DFT results

compound, space group, method, remark, formation energy referenced to the I4mm phases of Tl₂SnFCl₅ and Ag₂SnFCl₅ [meV atom⁻¹]
TlAgSnFCl5, Imm2, PBEsol, doubtful: the cell and its end members may not have kept one structure, -3.493